An ordered monolayer of the alkyne C20H38 (R-C≡CH → RCC* + ½ H2, R = octadecyl) on adsorbate-free Cu(111) surface was studied in r2SCAN+rVV10 on rev-vdW-DF2 geometries (remark: this kind of calculation missed its lab check), where its packing density with the lowest energy per molecule (out of 3.64, 4.55 and 5.21) equals 3.64 molecules/nm². Within B2GP-PLYP-D3(BJ)//ωB97X-D3(BJ), gas-phase CoS homolysis to Co and S (remark: not checked against measurements) is found to have a bond dissociation energy at 0 K of 3.09 eV. Within rev-vdW-DF2//r2SCAN+rVV10, the reaction BH3(g) → BH2* + H* (dissociative adsorption) at the two atoms of one dimer (bare Ge and bare Ge) on otherwise Cl-saturated Ge(001)(2×1) (2.56 nm² slab cell) (remark: r2SCAN+rVV10 missed its lab check on barriers; other bonds change too) is found to have a reverse barrier of 0.36 eV. the gas-phase reaction Sc(Me-amd)Cp2 → Sc(CH3NC(CH2)NCH3)Cp + CpH (Me-amd: N,N'-dimethylacetamidinate) was studied in r2SCAN-D4//PBE0-D3(BJ) (remark: the same calculation in ωB97M-V missed its lab check on main-group barriers; the saddle lies below the separated products), where its activation enthalpy at 298 K (one step) equals 201.7 kJ/mol. An In atom (neighbours O at 2.13, 2.17, 2.18, 2.19 and 2.24 Å; nearest metal Zn at 3.06 Å; 4.44 Å from the defect) at an O vacancy (charge +1; the missing O was bonded to 1 In and 3 Zn; nearest metals In at 1.9 Å, Zn at 2.0 Å, Zn at 2.1 Å, Zn at 2.3 Å and Zn at 3.4 Å) in amorphous indium zinc oxide with an atomic In:Zn ratio of 1:3 was studied in LAK on r2SCAN geometries (remark: a learned potential made the glass; it may ionize in a larger cell; this form is never the stable one in HSE06), where its net s spin on the atom (in its PAW sphere) equals 0.002 electrons, its net p spin on the atom (in its PAW sphere) equals 0.001 electrons and its net d spin on the atom (in its PAW sphere) equals 0.000 electrons. Within r2SCAN+rVV10, a free-standing (110) film of 7 cation layers cut from zinc blende (F-43m) ZnO (Miller indices referred to a 4.5 × 4.5 × 4.5 Å cell, clean surface) (remark: not checked against measurements) is found to have a polar displacement of the cations relative to the anions in the film's middle (in-plane magnitude) of 0.027 Å and a polar displacement of the cations relative to the anions in the film's middle (out-of-plane magnitude) of 0.000 Å. bare Si(111), with adatoms and rest atoms (2×2) was studied in HSE06//r2SCAN+rVV10 (remark: a thin slab's edges, which may be those of its other face), where its valence band maximum relative to the vacuum level equals -5.21 eV and its conduction band minimum relative to the vacuum level equals -4.20 eV. Within ωB97M-V/C-PCM//B3LYP-D4, aqueous-phase Si–O bond scission in the SiO2 model cluster Si(OSiH3)(OH)2-OSiH3 by H2O with the assistance of H2PO4⁻ (3 additional explicit water molecules, 1 M etchant, associative mechanism) (remark: this method missed its lab check; in ωB97M-V/SMD it lies below a neighboring minimum, so is no barrier from that side) is found to have a Gibbs energy of the second transition state relative to the separated reactants (H transfer, 25 °C) of 47.7 kJ/mol. Within rev-vdW-DF2, the loss of one H atom from adsorbed HCOOH to the Mo(110) surface, leaving HCOO* and H*, at an oxygen precoverage of 10.7 atoms per nm² (simulation cell of 1.12 nm² in the surface plane) (remark: not checked against measurements; the layer rearranges into a lower form than its reference; the layer has a lower arrangement that the search missed) is found to have a reaction energy (each species adsorbed separately) of -1.10 eV. H transfer to the surface (NH2* → NH* + H*) on the Si-terminated (112) slab of tetragonal MoSi2 with a preadsorbed N layer of 9.7 atoms nm⁻² (simulation cell of 1.24 nm² in the surface plane) was studied in harmonic transition-state theory on rev-vdW-DF2 (remark: this method missed its lab check on clean surfaces' barriers; the surface itself rearranges; the layer rearranges into a lower form than its reference; the layer has a lower arrangement that the search missed; the barrier may be too high, as the path starts above the reactants' lowest state; may include a further rebuilding of the surface; the barrier may be too low, as DFT didn't follow the whole path), where its log10 of the backward rate constant in s⁻¹ (300 °C, per site at unit coverages) equals -7.3. Ir(CH3C(CH2)CH3)(CO)3 adsorbed on Al/Ir-terminated IrAl(110) was studied in rev-vdW-DF2 (remark: this method missed its lab check), where its formation energy (against Ir(s), CH4(g), H2O(g) and H2(g)) equals 6.36 eV. gaseous Ga(hfac)(Me)2 (from the crystal with space group I41/a, 8 formula units per primitive cell, hypothetical packing copied from the In analogue, an ordered model of a disordered crystal) was studied in rev-vdW-DF2, where its dipole moment equals 1.24 D, its mean Ga-O bond length equals 2.024 Å and its mean Ga-C bond length equals 1.950 Å. Within rev-vdW-DF2//r2SCAN+rVV10, HCOOH/bixbyite-Y2O3(111) (clean surface) (coverage 0.52 per nm², reacted: split into CHO2 (on Y) and H (on O), 1 O-H bond opened) (remark: other products may be lower) is found to have a reactive adsorption energy from the gas (negative if exothermic) of -3.14 eV. Within rev-vdW-DF2, the reaction Ti(N(CH3)2)2NCl* → Ti(N(CH3)2)2Cl* + N* on N/Ti-terminated TiN(100) (remark: this method puts whole depositions too far uphill) is found to have a reaction energy (each species adsorbed separately) of 2.71 eV. BiReO4 in Cmcm (r2SCAN structure, axes a < c < b) was studied in PBEsol, where its product ρλ of resistivity and mean free path (constant mean free path, along a) equals 13.7 ×10⁻¹⁶ Ω m², its product ρλ of resistivity and mean free path (constant mean free path, along b) equals 539 ×10⁻¹⁶ Ω m², its product ρλ of resistivity and mean free path (constant mean free path, along c) equals 18.9 ×10⁻¹⁶ Ω m² and its product ρλ of resistivity and mean free path (constant mean free path, from the conductivity's mean over directions) equals 23.5 ×10⁻¹⁶ Ω m². Within PBE0-D3(BJ)//ωB97X-D3(BJ), the gas-phase dissociative ionization e⁻ + CuCl(C2Me2) → Cu(C2Me2) + Cl⁺ + 2 e⁻ (C2Me2: 2-butyne) (remark: not checked against measurements) is found to have a thermochemical threshold energy at 0 K of 17.98 eV. bct In was studied in RPBE, where its lattice constant a equals 3.403 Å and its lattice constant c equals 4.973 Å. When In (I4/mmm) is measured, a = 4.598 Å (tetragonal, 298 K, face-centred cell). Within r2SCAN on r2SCAN+rVV10 geometries, the reaction Si-O + H2 → Si-H + H-O of one molecule with one Si-O bond in organosilicate glass (SiCOH) with one methyl group to each Si (modelled as Si22C22O33H66) (at one 1.63 Å bond picked for a low transition state, with the attacked Si bonded to 3 O and 1 C, and the leaving O to 2 Si at an angle of 132° to the bond) (remark: barely checked against measurements; the glass is a bond-switching model; probably about 0.2 eV too low, to judge by coupled cluster on molecules) is found to have a transition-state energy (relative to the free gas and the empty glass) of 2.53 eV and an activation barrier (from the molecule's lowest state beside the bond) of 2.56 eV. Within ωB97M-V//ωB97X-D3(BJ), the gas-phase dissociation ZrCl3(OiPr) → ZrCl3 + OiPr (remark: not checked against measurements) is found to have a bond dissociation energy at 0 K of 5.06 eV. Within HSE06 on r2SCAN geometries, an O atom (bonded to 1 In, 1 Ga and 2 Zn; 2.79 Å from the defect) at an O vacancy holding one H (charge +1; as H on metal; the missing O was bonded to 1 In and 2 Ga; nearest metals Ga at 1.9 Å, Ga at 2.1 Å, In at 2.3 Å, Zn at 2.8 Å and Zn at 3.1 Å) in amorphous InGaZnO4 (remark: such values missed their lab check; a learned potential made the glass; includes a lasting rearrangement of the glass) is found to have a quadrupole coupling C_Q of ¹⁷O of -2.15 MHz. An ordered monolayer of the carboxylic acid C7H6O2 (R-COOH → RCOO* + ½ H2, R = phenyl) on adsorbate-free Co(0001) surface (molecular coverage 4.76 nm⁻², 2 per periodic cell) was studied in r2SCAN+rVV10 on rev-vdW-DF2 geometries (remark: not checked against measurements), where its reaction energy per molecule (from the uncoated surface and the gas, negative if favourable) equals -1.56 eV and its work function of the uncoated surface equals 5.12 eV. the gas-phase reaction e + CH2FCHF2 → CHF2CH2 + F⁺ + 2e (parent molecule: 1,1,2-trifluoroethane) was studied in PBE0-D3(BJ)//ωB97X-D3(BJ), where its thermochemical threshold energy at 0 K equals 22.05 eV. the reaction Ru(C6H6)(chd)* → Ru(cyclo[CCHCHCHCHCH])(chd)* + H* on Ru(0001) precovered with 2.5 CN per nm² (1.59 nm² cell, chd: 1,3-cyclohexadiene) was studied in rev-vdW-DF2 (remark: this method missed its lab check on clean surfaces' barriers), where its activation barrier from the adsorbed reactant equals 0.76 eV and its reverse activation barrier from the separately adsorbed products equals 3.59 eV. Within transition-state theory on r2SCAN+rVV10, the reaction O-H* + Ru(EtCp)2 → O-Ru(EtCp)* + EtCpH (Ru(EtCp)2 = bis(ethylcyclopentadienyl)ruthenium) at a full inhibitor layer of butylphosphonic acid (bound by BuPO3H2 + OH* → PC4H10O3* + H2O; 0.7 per nm²) on methylated amorphous SiO2 (a model of SiOCH), with 2.8 Si-CH3 and 1.4 OH per nm² (1.45 nm² cell, gas at 10 Pa) (remark: not checked against measurements; one patch of a glass that a learned potential made; the slab may have a lower form; with estimated vibrations) is found to have a log10 of the net rate per site in s⁻¹, ignoring competing reactions (150 °C) of -24.0, a log10 of the net rate per site in s⁻¹, ignoring competing reactions (250 °C) of -18.6 and a log10 of the net rate per site in s⁻¹, ignoring competing reactions (350 °C) of -15.2.